Computed values

Q: What does r²SCAN+rVV10 give for trigonal Ba3FeBi2O9 in P-3m1 (applied [11-20]–[1-100] shear of +4.5%)?
A: The net magnetic moment is 0.30 μB/atom.

Q: What does r2SCAN give for trigonal CsRbLiInH6 in P3m1 (+1.6% biaxial strain parallel to (0001))?
A: The lowest optical phonon at the zone centre (negative if imaginary) is 42.09 cm⁻¹, the mean electronic relative permittivity is 3.233, the long-wavelength refractive index (mean over directions) is 1.798 and the birefringence (extraordinary less ordinary index) is 0.057.

Task: estimate the PBEsol result for Zn4As2IBr in I-4 (-1.6% biaxial strain in the (100) plane).
Answer: volume 25.2 Å³/atom

Task: estimate the r2SCAN result for rhombohedral Mg2Cd3S2Se3 in R3m.
Answer: calculated band gap 1.58 eV